Calculated properties

Ga4Al3P7 (R3m, No. 160)
functional: GFN1-xTB (tight binding)
compression modulus: 69 GPa